Computed values

Y6GaTe3Se2 in C2/m | r2SCAN+rVV10 | bulk modulus K 69 GPa
Sr2Pt4AuSb3 in P-4m2 | DFT-r2SCAN | resistivity–mean free path product along the worst axis 30.9 ×10⁻¹⁶ Ω m²
MgCr2O(PO4)2 in Pnma | r2SCAN+U | conduction-band effective mass 14.00 m_0
Fr2TlSbBr6 in Fm-3m | r2SCAN+rVV10 shifted to the HSE06 gap | long-wavelength limit of the optical refractive index n∞ 2.31 | ε∞ 5.35 | n(589 nm) 2.62 | direct-transition absorption onset at α = 1 × 10⁴ cm⁻¹ 1.36 eV | calculated absorption threshold measured from the band-gap energy 0.03 eV | direct-transition absorption onset at α = 10 × 10⁴ cm⁻¹ 2.27 eV
Fe2Co4GaSi in R-3m | DFT-r2SCAN | Fe local moment 3.00 μ_B | Ga local moment -0.05 μ_B
AuIn2PuO8 in C2/m | r2SCAN+U | calculated minimum direct band gap 0.94 eV | calculated band gap including spin-orbit coupling 0.88 eV
Ca3Zn in Pnma | DFT-r2SCAN | enthalpy of formation -0.12 eV/atom
BaZnMo2O8 in P-3m1 | DFT-r2SCAN | Bader volume averaged over Ba sites 24.6 Å^3 | Bader volume averaged over Zn sites 8.5 Å^3 | Bader volume averaged over Mo sites 11.3 Å^3 | Bader volume averaged over O sites 17.5 Å^3
BaHfPt in P4/nmm | DFT-r2SCAN | atomic volume 28.4 Å³ per atom
TiCu3Ga in Cmcm | DFT-r2SCAN | C11 260 GPa | C12 143 GPa | C13 59.2 GPa | C22 164 GPa | C23 136 GPa | C33 258 GPa
Tl3BBr6 in Cmc2_1 | r2SCAN+rVV10 | enthalpy of formation -0.75 eV/atom
C15H10ClNOS2 in P-1 | r2SCAN+rVV10 | Bader partial charge averaged over C sites 0.10 e | Bader partial charge averaged over H sites 0.07 e | Bader partial charge averaged over O sites -1.17 e | Bader partial charge averaged over N sites -1.26 e | Bader partial charge averaged over S sites 0.21 e | Bader partial charge averaged over Cl sites -0.26 e
K3YOs2O9 in P-3m1 | DFT-r2SCAN | net spin moment 0.00 μ_B/atom
La3Ni3Bi in P6_3/m | DFT-r2SCAN | per-atom electron population of the occupied Bi(6s) states 1.6 | DOS-weighted average of E − EF over occupied Bi 6s states -10.62 eV | per-atom electron population of the occupied Bi(6p) states 3.7 | DOS-weighted average of E − EF over occupied Bi 6p states -2.15 eV
PdPtF6 in P2_1/c | DFT-r2SCAN | modulus of rigidity 18.7 GPa | Young modulus 48.5 GPa | Poisson's ratio 0.30 | theoretical density 6.37 g/cm3 | bulk modulus of elasticity 38.9 GPa | universal anisotropy factor AU 8.0
DyNi(SO4)(OH)3 in Pnma | r2SCAN+U | per-atom electron population of the occupied Dy(5d) states 1.1 | VBM-referenced center of mass of the occupied Dy 5d partial DOS -4.04 eV | per-atom electron population of the occupied Ni(3d) states 8.2 | VBM-referenced center of mass of the occupied Ni 3d partial DOS -2.23 eV | per-atom electron population of the occupied H(1s) states 0.3 | VBM-referenced center of mass of the occupied H 1s partial DOS -6.13 eV
LiPuBr3 in P2_1/m | r2SCAN+rVV10 | me* along b 6.7 m_0 | me* at 8° from [101] 33 m_0
HgCdTe2 in Cm | r2SCAN+rVV10 | Bader volume averaged over Hg sites 29.7 Å^3 | Bader volume averaged over Cd sites 24.6 Å^3 | Bader volume averaged over Te sites 42.1 Å^3
Y5TaN6 in C2/m | DFT-HSE06 | calculated bandgap 0.00 eV
Fe3F8·2H2O in P-1 | r2SCAN+U | bulk modulus K 49 GPa
HfMo2Al2 in P4/mbm | DFT-r2SCAN | plasma energy 2.20 eV | root mean square (RMS) electron velocity on the Fermi surface 3.07 ×10⁵ m/s | ρλ 32.8 ×10⁻¹⁶ Ω m² | plasma frequency along the direction where it is lowest 2.00 eV | maximum Drude plasma frequency 2.55 eV | resistivity × MFP along the best axis 23.1 ×10⁻¹⁶ Ω m²
FeCo3Ga2 in P-3m1 | DFT-r2SCAN | enthalpy of formation -0.22 eV/atom
U2Pu3O10 in C2/m | r2SCAN+U | U local moment 1.57 μ_B
Hf2MnCu in P4/mmm | DFT-r2SCAN | Bader partial charge averaged over Hf sites 1.07 e | Bader partial charge averaged over Mn sites -0.89 e | Bader partial charge averaged over Cu sites -1.26 e
C20H6F10N2O2 in P-1 | r2SCAN+rVV10 | per-atom electron population of the occupied N(2p) states 3.7 | VBM-referenced center of mass of the occupied N 2p partial DOS -5.62 eV | per-atom electron population of the occupied F(2p) states 5.2 | VBM-referenced center of mass of the occupied F 2p partial DOS -6.46 eV
KV3Si2O9 in P6_3/mmc | r2SCAN+U | E_above_hull 0.0 meV per atom | theoretical density 3.43 g/cm3
LaVOS2 in C2/m | DFT-r2SCAN | Néel temperature 56 K | mean-field ordering temperature 125 K | ΘCW 125 K | magnon bandwidth 60 meV
Ba2PrRuO6 in C2/m | DFT-r2SCAN | atomic volume 15.6 Å³ per atom
TlPb2InF8 in P2/m | DFT-r2SCAN | enthalpy of formation -2.50 eV/atom
Y3Cu4B4C3 in I4/mmm | DFT-r2SCAN | g(EF) 0.24 per eV per atom
Ti2NbCu2Zn2 in C2/m | DFT-r2SCAN | enthalpy of formation -0.11 eV/atom
Ca2AgF6 in P-1 | DFT-r2SCAN | depth of the opposite-spin VBM below the overall VBM 0.06 eV | CBM offset between the two spin channels 4.18 eV